- alpha-cristobalite SiO2 (101) surface carrying 4.9 × 10¹⁴ single silanols/cm², band of the Si-O stretch of OH bonded to Ru and Si (one mode per cell) at the reacting site after the step O-Ru(EtCp)* + N2H4 → O-Ru(NHNH2)* + EtCpH (earlier: Ru(EtCp)(dmpd) binds at O-H and loses dmpd as Hdmpd; dmpd = 2,4-dimethylpentadienyl), lateral cell size 1.6 nm²: DFT (PBEsol) (remark: the product may have lower forms) ⟨d⟩ of the stretching bonds 1.672 angstrom